Task: estimate the r2SCAN+rVV10//rev-vdW-DF2 result for the reaction NH3* → NH2* + H* on Ru(0001) precovered with 5.9 NH per nm² (1.02 nm² cell) (remark: not checked against measurements; the layer rearranges into a lower form than its reference).
Answer: reaction energy (each species adsorbed separately) -0.15 eV